Simulation summary

With r²SCAN+rVV10, we obtain for the band of the rock of SiH3 bonded to Ge (2 modes per cell) at the reacting site before the step SiH3* → SiH* + H2(g) (at two bonded surface atoms (Ge-SiH3 and Ge-H)) on Si(110) slab with H atoms on the remaining surface sites (cell area 1.3 nm²) (remark: not checked against measurements; this method's intensities are noisy on Si and Ge, and weak ones by twofold or more) an IR intensity per cell from the dynamic dipole normal to the surface of 2.2 km/mol.
Calculations on the band of the Si-O stretch of OH bonded to Si (mixed with the bend of OH bonded to Si; motion of the slab's own bonds; the lower in wavenumber of 2 such; one mode per cell) at the reacting site after the step O-H* + MoOCl4 → O-MoOCl3* + HCl on α-cristobalite SiO2(101) surface with 4.9 single silanol groups per nm² (cell area 1.6 nm²) with r²SCAN+rVV10 (remark: not checked against measurements; the product may have lower forms; less sure, as it couples to atoms that were held) yield an IR intensity per cell from the dynamic dipole normal to the surface of 9.4 km/mol.